Calculations on the (0001) surface of Au4Zn (R-3m) (11.4 Å film) with PBEsol yield a density of states within about 0.2 eV of the Fermi level of 0.279 states/eV per atom.
Calculations on the (10-10) facet of AuInBi (P6_3mc) (t_film = 7.8 Å) with HSE12s yield a density of states within about 0.2 eV of the Fermi level of 0.376 states/eV per atom.
With PBEsol, we obtain for the (100) facet of La4Y4Sc (I4/mmm) (t_film = 10.6 Å) a density of states within about 0.2 eV of the Fermi level of 1.849 states/eV per atom.
With TM, we obtain for the (110) surface of Hf5NbFe4 (P4/mmm) (8.8 Å film) a density of states within about 0.2 eV of the Fermi level of 0.932 states/eV per atom.